First-principles data

Within r²SCAN, AlBiInSb in Pmm2 (biaxially strained by -2.4% in the (010) plane) is found to have a lattice constant a of 4.438 Å, a lattice constant b of 4.652 Å, a lattice constant c of 6.317 Å, a density of 6.016 g/cm³, a mean distance to the nearest neighbour of 2.724 Å and a shortest distance from Al to its first shell of neighbours of 2.665 Å.
Within GGA-PBEsol, CdZnS2 in Pmn21 (on the lattice of HgZnS2) (remark: without LO-TO splitting) is found to have a highest zone-center phonon frequency of 315 cm-1.
Within r²SCAN, AlPd2Y in P63/mmc is found to have a volume of 18.7 Å³/atom.
MnNi3S4 in P-43m was studied in GGA-PBEsol, where its volume equals 16.3 Å³/atom.
CGeV2 in P63/mmc was studied in PBEsol+DMFT, where its largest lasting moment of a d shell in the paramagnet equals 0.144 μB, its largest instantaneous moment of a d shell equals 1.789 μB and its mass enhancement of the quasiparticles equals 1.192.
ordered AlP0.2As0.2Sb0.6 in Imm2 (under an applied pressure of 2 GPa) was studied in r²SCAN, where its lattice constant a equals 4.163 Å, its lattice constant b equals 4.164 Å, its lattice constant c equals 29.27 Å, its density equals 3.966 g/cm³, its mean distance to the nearest neighbour equals 2.528 Å and its shortest distance from As to its first shell of neighbours equals 2.471 Å.
Within PET-OMat-S (machine-learned potential), CaGaLiNi in R3m is found to have a shear modulus (Hill average) of 19.28 GPa, a Young's modulus (Hill average) of 50.30 GPa, an elastic constant C11 of 97.47 GPa, an elastic constant C12 of 54.32 GPa, an elastic constant C13 of 22.45 GPa and an elastic constant C33 of 43.03 GPa.
GeS2O8 in C2/m was studied in PBEsol+D3(BJ), where its formation energy equals -1.37 eV/atom.
ordered InP0.75As0.25 in P3m1 (+0.8% uniaxial strain parallel to [0001]) was studied in PET-MAD-S 1.6 (machine-learned potential), where its lowest optical phonon at the zone centre (negative if imaginary) equals 41.70 cm⁻¹.
Within GGA-PBEsol, Ag2Al4CuIr in P3m1 (-0.8% uniaxial strain parallel to [11-20]) is found to have a lowest optical phonon at the zone centre (negative if imaginary) of 41.58 cm⁻¹.
Hf4Mo in R-3m was studied in PBEsol+DMFT, where its largest lasting moment of a d shell in the paramagnet equals 0.082 μB, its largest instantaneous moment of a d shell equals 1.702 μB and its mass enhancement of the quasiparticles equals 1.024.
Al2Co3 in R-3m was studied in GGA-PBEsol, where its transverse speed of sound in a polycrystal equals 2.769 km/s and its elastic Debye temperature equals 401.5 K.